Simulation summary

CuAl2 (I4/mcm), 0.2 at.% excess Cu | PBEsol + dilute-defect thermodynamics (remark: the same calculation in r2SCAN missed its lab check on diffusion in compounds; a lower path may exist) | Arrhenius activation energy of Dc for the Cu antisite-vacancy pair at 300 °C, including defect formation and migration: 1.65 eV
Pd (Fm-3m), bound vacancy–hydrogen pair, H at a site neighboring 3 Pd | r2SCAN (remark: run without spin, though r2SCAN would give the crystal moments) | H vibrational energy ħω (lowest of three modes, frozen host lattice): 111 meV | H vibrational energy ħω (middle of three modes, frozen host lattice): 111 meV | highest H vibrational frequency ħω in the rigid-lattice approximation: 120 meV
gaseous PbS, name: lead monosulfide | ωB97X-D3(BJ) | lead–sulfur distance: 2.255 Å
α-quartz SiO2, complex of a substitutional carbon impurity at the oxygen site and a substitutional nitrogen impurity at the oxygen site, charge 0, spin 1/2, about C1 symmetry, nucleus: O with 2 Si at 1.61 to 1.62 Å, 2.75 Å from the atom with the most spin | PBEsol on HSE06 geometries | isotropic part of the ¹⁷O hyperfine tensor: -4.32 MHz | ¹⁷O dipolar hyperfine coupling T (A∥ = a_iso + 2T): -3.68 MHz | ¹⁷O nuclear quadrupole coupling e²Qq/h: -4.73 MHz | integrated spin magnetization in the atom's Voronoi volume: 0.022 electrons
hydroxylated anatase TiO2(001) at a terminal OH coverage of 4.7 nm⁻² | r2SCAN ΔSCF on r2SCAN+rVV10 geometries (remark: the real surface's full reconstruction is left out; its calibration, in a metal, may not carry over) | Ti 2p3/2 core-electron binding energy (CEBE) in the slab interior at ~5 Å depth, referred to vacuum and anchored to one measured line: 463.50 eV
gas-phase dissociative electron attachment e⁻ + Zr(OMe) → Zr + OCH3⁻ | B2GP-PLYP-D3(BJ)//ωB97X-D3(BJ) (remark: not checked against measurements; spin-contaminated; an atom's spin-orbit lowering may be too small) | 0 K thermochemical limit for the reaction: 3.33 eV
gaseous BiMe2(SH) | PBE0-D3(BJ) | Bi-C bond distance, center to ligand: 2.245 Å | Bi-S bond distance, center to ligand: 2.528 Å | IAO net atomic charge on the central bismuth atom: 0.75 e | Q_Bader of the central Bi: 1.02 e
hydrogenated amorphous silicon carbonitride (a-SiCN:H, 39 at.% H, Si36N22C28H54 cell), reaction Si-CH3 + CH3OH → Si-OCH3 + CH4 of one molecule with one Si-CH3 bond, one bond chosen for a low TS, 1.86 Å long, coordination 2 N + 2 C at the attacked Si and 3 H + 1 Si at the leaving C, angles to the bond at that C 110°, 111°, 112° | rev-vdW-DF2 on r2SCAN+rVV10 geometries (remark: barely checked against measurements; the glass is a bond-switching model; probably about 0.2 eV too low, to judge by coupled cluster on molecules) | TS energy (relative to the isolated molecule and bare glass): 1.18 eV | reaction barrier measured from the molecule's most stable state beside the bond: 1.61 eV
reactant complex of the gas-phase abstraction Ru(CH2CHCHCH2)(PhEt) + OH → Ru(cyclo[C(CHCH3)CHCHCHCHCH])(CH2CHCHCH2) + H2O, doublet; PhEt: ethylbenzene | PBE0-D3(BJ)//ωB97X-D3(BJ) (ωB97X-V for some structures) (remark: not checked against measurements) | ΔH_298 with respect to the isolated reactants: -137.4 kJ/mol
Pmmn Cu3Al(100) with one adsorbed Cl atom per cell, 92 Å² surface cell, with the a axis shorter than b | r2SCAN (remark: not checked against measurements) | share of surface-reflected electrons that conserve k∥: 0.77 | share of reflected electrons that change band: 0.30
Sn on the Si site at the (110) twin boundary in MnP-type NiSi, Γ = 1/0.68 atoms/nm² | PBEsol (remark: not checked against measurements; the fracture surfaces are metastable) | change in Griffith work of interfacial separation per solute atom (Rice-Wang, negative if embrittling), solute kept at the site where cleavage finds it: -1.41 eV
twofold-coordinated N with a dangling bond (bonded to two Si) near the Si3N4/Si(001) interface, 4.3 Å into the amorphous Si3N4 from interface 2, total charge 0, reaction: N• + H2 → N-H + H | RPBE (remark: one path at one site in one model; not checked against measurements) | reverse activation energy: 0.33 eV
wurtzite BeO (P63mc), Cl on O's site, with the pure elements as reservoirs | r2SCAN with HSE06 band edges (remark: not converged with the cell's size; not checked against measurements) | defect formation energy at mid-gap: 6.28 eV | favored charge state for the Fermi level at the gap center: 1 e
rock salt MgO, complex of a substitutional fluorine impurity at the oxygen site and a magnesium monovacancy, lowest-energy configuration for each charge state | DD-r2SCAN (remark: not checked against measurements) | lowest eigenvalue of the elastic dipole tensor in charge state -1, with the Fermi level at the VBM (positive for lattice expansion): 1.2 eV | median eigenvalue of Pij for q = -1 and EF = Ev (positive = lattice expansion): 3.4 eV | most positive principal value of the elastic dipole tensor for charge state -1, Fermi level pinned at the VBM (positive for an expansive defect): 3.4 eV
bare Cu(111) vs. β-Si3N4(0001) (6.0 nm⁻² OH, 6.0 nm⁻² NH), initial uptake of bis(cyclopentadienyl)dimethylhafnium with no inhibitor, gas-phase precursor at a pressure of 10 Pa | transition-state theory on optB88-vdW//r2SCAN+rVV10 (no better than guessing on published processes) (remark: r2SCAN+rVV10 missed its lab check on sticking probabilities; first steps on ideal surfaces, not a film's selectivity; the limits are for a further step that takes 1 s or no time; the slab has a lower form; this approach missed its lab check on selectivity; uptake on Cu(111) may be too high) | lower limit of log10(uptake rate on Cu(111) / uptake rate on hydroxylated Si3N4) at 150 °C: -10.7 | lower limit of log10(uptake rate on Cu(111) / uptake rate on hydroxylated Si3N4) at 250 °C: -8.9 | lower limit of log10(uptake rate on Cu(111) / uptake rate on hydroxylated Si3N4) at 350 °C: -7.5 | upper-bound estimate of the decadic logarithm of the uptake-rate ratio of Cu(111) to hydroxylated Si3N4 at 150 °C: -4.9 | upper-bound estimate of the decadic logarithm of the uptake-rate ratio of Cu(111) to hydroxylated Si3N4 at 250 °C: -4.0 | upper-bound estimate of the decadic logarithm of the uptake-rate ratio of Cu(111) to hydroxylated Si3N4 at 350 °C: -3.4
Ru (Fm-3m), extrinsic stacking fault on (111) | PBEsol on r2SCAN geometries (remark: not checked against measurements) | fault energy per unit area: -408 mJ/m²